CrB-type niobium monoboride, (010) slab; r2SCAN; surface energy: 3.5 J/m^2
monoclinic ordered Sb2Te2.5Se0.5 (Cm); HSE06 (remark: without spin-orbit coupling); theoretical E_gap: 0.4 eV
orthorhombic Ni2CeGeN (Cmcm); RPBE; CH3 adsorption energy (RPBE): 0.96 eV
hexagonal Ni4MnLa (P-6m2); r2SCAN; elastic shear modulus: 56 GPa; Young's modulus: 148 GPa
TbAg8Al4 (I4/mmm); r2SCAN; cell volume per atom: 18 A^3/atom
orthorhombic Zn6Rh5Mn (Immm); r2SCAN; cell volume per atom: 13 A^3/atom
orthorhombic Cd2GeP4 (Pnma); r2SCAN; bulk modulus: 62 GPa
orthorhombic MoCaO3, (121) slab; PBEsol; WF: 3.4 eV